fluorite-type NiSi2, substitutional Sb impurity at the Ni site by RPBE (remark: not checked against measurements) -> isotropic principal value of the elastic dipole (positive if it expands the crystal) 24.5 eV